Computed values

Calculations on C<sub>18</sub>H<sub>14</sub>ClF<sub>3</sub>O<sub>2</sub> [P2<sub>1</sub>] with r²SCAN+rVV10 yield a calculated minimum direct band gap of 3.77 eV.
Calculations on strontium yttrium gallium sulfide (Sr<sub>2</sub>YGaS<sub>5</sub>) [Cmc2<sub>1</sub>] with HSE06 yield a calculated minimum direct band gap of 2.85 eV and a bandgap calculated with spin–orbit coupling (SOC) of 2.84 eV.
With HSE06, we obtain for Fe(SeO4)Cl [P4/nmm] a calculated minimum direct band gap of 3.43 eV.
With HSE06, we obtain for CdZn<sub>2</sub>P<sub>2</sub>O<sub>8</sub> [P-1] a calculated minimum direct band gap of 5.01 eV and a bandgap calculated with spin–orbit coupling (SOC) of 4.75 eV.
Calculations on manganese platinum chloride (MnPtCl<sub>6</sub>) [C2] with HSE06 yield a calculated minimum direct band gap of 2.74 eV and a bandgap calculated with spin–orbit coupling (SOC) of 2.55 eV.
With HSE06, we obtain for Ca<sub>6</sub>N<sub>3</sub>Br<sub>2</sub>F [P-3m1] a calculated minimum direct band gap of 3.30 eV and a bandgap calculated with spin–orbit coupling (SOC) of 3.30 eV.
Calculations on Zr<sub>2</sub>Sb<sub>2</sub>S<sub>7</sub> [Imm2] with r²SCAN+rVV10 yield a calculated minimum direct band gap of 1.16 eV and a bandgap calculated with spin–orbit coupling (SOC) of 1.10 eV.
Calculations on strontium manganese niobium oxide (Sr<sub>3</sub>MnNb<sub>2</sub>O<sub>9</sub>) [P-3m1] with HSE06 yield a calculated minimum direct band gap of 2.51 eV.
With HSE06, we obtain for K2Mn3Cl8 [C2/m] a calculated minimum direct band gap of 5.12 eV.
With HSE06, we obtain for Cd<sub>2</sub>DySbO<sub>6</sub> [R3] (remark: 4f levels left out) a calculated minimum direct band gap of 3.46 eV, a bandgap calculated with spin–orbit coupling (SOC) of 3.45 eV and a calculated min. direct gap (incl. SOC) of 3.45 eV.
Calculations on Ba<sub>2</sub>O<sub>2</sub>F<sub>6</sub> [P-1] with HSE06 yield a calculated minimum direct band gap of 2.31 eV.
With HSE06, we obtain for K5ReO6 [C2/m] a calculated minimum direct band gap of 3.84 eV, a bandgap calculated with spin–orbit coupling (SOC) of 3.74 eV and a calculated min. direct gap (incl. SOC) of 3.74 eV.
Calculations on Gd<sub>2</sub>H<sub>4</sub>Te [R-3m] with HSE06 yield a calculated minimum direct band gap of 2.30 eV and a bandgap calculated with spin–orbit coupling (SOC) of 1.88 eV.
Calculations on rubidium lead copper fluoride (RbPbCu<sub>2</sub>F<sub>8</sub>) [I-4] with HSE06 yield a calculated minimum direct band gap of 1.20 eV.
Calculations on lithium thallium bromide (Li<sub>2</sub>TlBr<sub>3</sub>) [P-4m2] with HSE06 yield a calculated minimum direct band gap of 4.51 eV, a bandgap calculated with spin–orbit coupling (SOC) of 3.82 eV and a calculated min. direct gap (incl. SOC) of 4.26 eV.
With HSE06, we obtain for C13H14N2O6S [P-1] a calculated minimum direct band gap of 4.40 eV and a bandgap calculated with spin–orbit coupling (SOC) of 4.35 eV.